Calculated properties

1. (11-20)-oriented Al2GaPAs2 surface in P3m1, no. 156, 5.9-Å-thick slab: PBE+D3(BJ) computed energy gap 0.33 eV
2. TiKPBr in R3m, no. 160: PBEsol electronic density of states near the Fermi level (within about 0.2 eV) 0.502 states/eV per atom, ⟨vF⟩ 0.967 10⁵ m/s, electron spin polarization in an energy window around EF 90.88 %, maximum site-projected spin moment 0.670 μB
3. Mo4S3Se2Te3 in Cm, no. 8: vdW-DF-C09 computed largest spacing between adjacent energy levels near the Fermi level 0.600 eV, computed occupied-unoccupied gap 0.600 eV
4. Na3K in Fm-3m, no. 225: PBEsol computed energy gap 0.00 eV
5. Ti3VSi4 in Pmmm, no. 47, neutral Si antisite on the vanadium site, 32-atom host supercell: LDA electronic density of states near the Fermi level (within about 0.4 eV) 0.617 states/eV per atom
6. Ga4AlAs4Sb in Cm, (010) surface, 8.2 Å film: PBEsol E_vac − E_VBM 4.94 eV
7. Zr6CN5 in C2/m, no. 12: SevenNet-0 (machine-learned potential) lowest zone-centre optic mode frequency (negative when imaginary) 131.1 1/cm
8. In4AlGa3Sb8 in I-4m2: PBEsol InAlSb2–InGaSb2 mixing energy (P-4m2 endmembers as reference) 0.592 meV atom⁻¹
9. SnTiBa2O6 in Fm-3m, no. 225: PBEsol direction-averaged optical dielectric constant 5.312, n_avg (long-wavelength limit, mean over directions) 2.305, optical anisotropy Δn (ne − no) 0.000
10. (11-20)-oriented SnZnAs2 surface in P3m1, no. 156, 8.4-Å-thick slab: r2SCAN+rVV10 E_vac − E_VBM 5.19 eV
11. (110)-oriented ZrS surface in P4/nmm, no. 129, 10.2-Å-thick slab: RPBE electronic density of states near the Fermi level (within about 0.2 eV) 0.589 states/eV per atom
12. alpha-Sb2Te3, two-dimensional (2D) nanosheet, 2-layer slab: PBE+D3(BJ) cleavage energy Ecl 0.48 J/m2